aqueous [Pt(C2H3N3)2(H2O)2]²⁺, square planar, singlet, ligand bound by 2 ring N, protonated at ring N ×2; ligand, in any protonation state: 1,2,4-triazole / B3LYP-D4/C-PCM with 12 explicit outer waters (remark: a structure keeps a stray imaginary mode) / d_av(Pt–N_ring): 1.999 Å / average Pt–O distance to the coordinated water molecules: 2.055 Å / n_HB donated to outer-shell waters: 6 / number of hydrogen bonds accepted from outer-sphere water molecules: 2